DFT results

* Sr<sub>2</sub>Pt<sub>4</sub>Ga<sub>3</sub>Bi (space group C222): r2SCAN density of states within about 0.4 eV of the Fermi level 0.414 states/eV per atom
* Sn<sub>4</sub>AsTe<sub>2</sub>S (space group P2/m), neutral native tin interstitial, 32-atom host supercell: HSEsol density of states within about 0.4 eV of the Fermi level 0.224 states/eV per atom
* Ca2IrB (space group R3m), neutral Ir vacancy, 28-atom cell: mBEEF density of states within about 0.4 eV of the Fermi level 0.571 states/eV per atom
* epsilon-Fe<sub>5</sub>Al<sub>8</sub>: OFR2 density of states within about 0.4 eV of the Fermi level 0.441 states/eV per atom, spin polarisation near the Fermi level -45.74 %, largest spin moment on one atom 1.943 μB
* Y<sub>2</sub>Pt<sub>4</sub>GeSi<sub>3</sub> (space group P-4m2): PBEsol density of states within about 0.4 eV of the Fermi level 0.480 states/eV per atom
* AuCu<sub>3</sub>Zn<sub>4</sub> (space group P4/mmm), tin-for-zinc substitution, 1/16 substitution: WC density of states within about 0.4 eV of the Fermi level 0.240 states/eV per atom
* Sr<sub>3</sub>Mg<sub>2</sub>Au<sub>4</sub>Ga<sub>2</sub> (space group P-3m1), neutral missing gold atom (4-fold site), 33-atom host supercell: HSE06 density of states within about 0.4 eV of the Fermi level 0.457 states/eV per atom
* Fe<sub>13</sub>Co<sub>2</sub>Pt (space group P4/mmm), nickel-for-iron substitution (site 4 of 4), 7.69% Ni doping: HSE06 density of states within about 0.4 eV of the Fermi level 0.304 states/eV per atom, spin polarisation near the Fermi level -16.61 %, net spin moment of the cell 40.57 μB, largest spin moment on one atom 3.213 μB
* Sr2AuZn3 (space group Fmmm): HISS density of states within about 0.4 eV of the Fermi level 0.510 states/eV per atom
* Ca<sub>5</sub>SbP<sub>2</sub> (space group Fmmm), carbon-for-phosphorus substitution, 1/8 substitution: HSEsol density of states within about 0.4 eV of the Fermi level 0.235 states/eV per atom
* Ba<sub>3</sub>Sc<sub>2</sub>BiO<sub>9</sub> (space group P-3m1): vdW-DF3-opt1 density of states within about 0.4 eV of the Fermi level 0.600 states/eV per atom
* Ag<sub>2</sub>GaSnSe<sub>4</sub> (space group I-4), manganese-for-silver substitution (site 1 of 2), 1/10 substitution: HSE06 density of states within about 0.4 eV of the Fermi level 0.167 states/eV per atom, spin polarisation near the Fermi level 48.86 %, net spin moment of the cell 3 μB, largest spin moment on one atom 4.498 μB
* MgZr3Pt2PdAl2 (space group Cm), neutral Al vacancy, 27-atom cell: HSE06 density of states within about 0.4 eV of the Fermi level 0.473 states/eV per atom
* Ti2Ge (space group P4/nmm): AM05 density of states within about 0.4 eV of the Fermi level 0.880 states/eV per atom
* V<sub>4</sub>SnC<sub>2</sub>Se (space group P-6m2): LDA density of states within about 0.4 eV of the Fermi level 0.769 states/eV per atom
* Mg<sub>2</sub>YAg (space group Cmcm), neutral interstitial boron atom, 32-atom host supercell: OFR2 density of states within about 0.4 eV of the Fermi level 0.608 states/eV per atom
* Mg3TaPd4 (space group P4/mmm): mTASK density of states within about 0.4 eV of the Fermi level 0.373 states/eV per atom
* Mg3ScZr2 (space group C2/m), Hf substituting for Zr (next to 3 Mg, 3 Sc and 6 Zr), 1 in 12: HSE06 density of states within about 0.4 eV of the Fermi level 0.722 states/eV per atom
* Ga<sub>3</sub>AlN<sub>3</sub>As (space group Pm), neutral native arsenic interstitial, 32-atom host supercell: r2SCAN density of states within about 0.4 eV of the Fermi level 0.104 states/eV per atom
* TaRhSi (space group Pnma), Ag substituting for Rh, 12.5% Ag: PBEsol density of states within about 0.4 eV of the Fermi level 0.390 states/eV per atom
* ScTa2Al4 (space group I4/mmm), W substituting for Sc, 1 in 4: r2SCAN+rVV10 density of states within about 0.4 eV of the Fermi level 0.414 states/eV per atom
* Y2AgSn (space group P4/mmm): r2SCAN+SOC density of states within about 0.4 eV of the Fermi level 0.721 states/eV per atom
* Y2RuNi3Ga4 (space group P-4m2): PBEsol density of states within about 0.4 eV of the Fermi level 0.605 states/eV per atom
* Hf3ZrSe3Te5 (space group P3m1): HSE06+D3(BJ) density of states within about 0.4 eV of the Fermi level 0.129 states/eV per atom
* As<sub>3</sub>Te<sub>4</sub> (space group C2/m): r2SCAN+D3(BJ)-ATM density of states within about 0.4 eV of the Fermi level 0.270 states/eV per atom
* ordered BaIn<sub>2.5</sub>Ga<sub>1.5</sub> (space group C222): HSE06 density of states within about 0.4 eV of the Fermi level 0.239 states/eV per atom
* ordered Zr<sub>0.5</sub>Ti<sub>0.5</sub>Fe (space group P4/mmm), vanadium-for-titanium substitution, 1/8 substitution: HSE06 density of states within about 0.4 eV of the Fermi level 0.214 states/eV per atom
* keithconnite (Pd<sub>20</sub>Te<sub>7</sub>), manganese-for-palladium substitution (site 3 of 4), 1/20 substitution: PBEsol density of states within about 0.4 eV of the Fermi level 0.454 states/eV per atom, spin polarisation near the Fermi level -5.13 %, net spin moment of the cell 4.298 μB, largest spin moment on one atom 4.024 μB
* TcCl3 (space group C2/m), neutral Cl vacancy (site 2 of 2), 32-atom cell: r2SCAN+SOC density of states within about 0.4 eV of the Fermi level 0.647 states/eV per atom
* YAuSi (space group Pnma), neutral interstitial oxygen atom, 24-atom host supercell: BEEF-vdW density of states within about 0.4 eV of the Fermi level 0.363 states/eV per atom
* AlB2-type yttrium disilicide, lithium-for-silicon substitution, 2.78% Li doping: PBEsol density of states within about 0.4 eV of the Fermi level 0.517 states/eV per atom
* Pd<sub>7</sub>InGe<sub>2</sub> (space group Fmmm), arsenic-for-germanium substitution, 1/6 substitution: r2SCAN+SOC density of states within about 0.4 eV of the Fermi level 0.318 states/eV per atom